Simulation summary

Formula; Space group; Case; Functional; Remark; E_form [eV per atom]
trigonal CdIn2HfO4; No. 164; -; r2SCAN+rVV10; -; -1.82
hexagonal SrIn2P2; No. 194; -; PBEsol; -; -0.61
rhombohedral bismuth oxyfluoride; No. 166; -; LDA; -; -1.86
triclinic PtSn3P2; No. 1; -; PBEsol; -; -0.27
tetragonal ordered Nb0.5Ta0.5C; No. 123; -; SCAN; doubtful: it includes the strain energy of another functional's geometry; -0.64
Al5P3As2; R3m; -; PBEsol; -; -0.51
hexagonal BaCaV2O6; No. 187; -; PBE; -; -2.54
orthorhombic SnCSi2O8; No. 65; -; PBEsol; doubtful: it includes the strain energy of another functional's geometry; -1.53
tetragonal ordered CdS0.8Se0.2; No. 139; -; LDA; -; -0.57
W3MoO12; P4/mmm; -; RPBE; doubtful: it includes the strain energy of another functional's geometry; -1.89
trigonal CrNiTe2; No. 164; -; PBE; doubtful: it includes the strain energy of another functional's geometry; -0.08
Na3BiCr2O6; C2/m; -; PBE+U; -; -2.00
monoclinic Al3Ta3N8; No. 6; -; PET-OMat-S+D3(BJ) (machine-learned potential); -; -1.07
orthorhombic TlTiOSe; No. 25; -; r²SCAN; doubtful: it includes the strain energy of another functional's geometry; -1.45
orthorhombic Pt2NiSi6; No. 71; -; r²SCAN; doubtful: it includes the strain energy of another functional's geometry; -0.38
orthorhombic HfTi2ZrO8; No. 25; -; PBE; doubtful: it includes the strain energy of another functional's geometry; -3.26
rhombohedral GeSb2S4; No. 160; -; LDA; doubtful: it includes the strain energy of another functional's geometry; -0.27
rhombohedral Ce2Zn17; No. 166; -; r²SCAN; doubtful: it includes the strain energy of another functional's geometry; -0.25
beta-magnesium pyrophosphate; -; -; SevenNet-0 (machine-learned potential); -; -2.58
cubic Sr2HfPbO6; No. 225; -; PBEsol; -; -2.54
orthorhombic WHfIr2O8; No. 47; -; TPSS; doubtful: it includes the strain energy of another functional's geometry; -1.67
tetragonal KLaTi2O6; No. 123; -; r²SCAN; doubtful; -3.35
BiSbTe3; C2/m; C2/m order with 56% unlike pairs; LDA; doubtful: it includes the strain energy of another functional's geometry; -0.16
orthorhombic PtCoGeSi; No. 26; -; PBE; -; -0.48